## F2 adsorbed on the α-quartz SiO2 (0001) surface (9.7 geminal silanols nm⁻²), coverage 0.70 per nm², reacted: split into OHF (with OH from the surface, unbound) and F (on Si), 1 F-F bond opened
RPBE-D3//r²SCAN+rVV10 results
remark: the same calculation in r2SCAN+rVV10 missed its lab check; other products may be lower
reactive chemisorption energy, gas-phase reference (negative = exothermic): -1.65 eV

## GaEt3 adsorbed on bare Si(100), with buckled dimers (p(2×2)), coverage 0.85 per nm², reacted: split into GaC4H10 (on Si) and C2H5 (on Si), 1 Ga-C bond opened
rev-vdW-DF2//r²SCAN+rVV10 results
remark: the same calculation in r2SCAN+rVV10 missed its lab check; other products may be lower
reactive chemisorption energy, gas-phase reference (negative = exothermic): -2.93 eV

## NF3 on unpassivated, bare W(110), coverage 0.88 per nm², reacted: split into N (on W) and 3 × F (on W), 3 F-N bonds opened
rev-vdW-DF2 results
remark: the same calculation in r2SCAN+rVV10 missed its lab check; other products may be lower
reactive chemisorption energy, gas-phase reference (negative = exothermic): -11.55 eV

## trifluoroacetylacetone (enol) adsorbed on amorphous HfO2 with 6.7 OH per nm², coverage 0.84 per nm², reacted: split into C5H4O2F3 (on Hf) and H (on O), 1 O-H bond opened
RPBE-D3//r²SCAN+rVV10 results
remark: not checked against measurements; one small patch, and a learned potential made the glass; other products may be lower
reactive chemisorption energy, gas-phase reference (negative = exothermic): -1.43 eV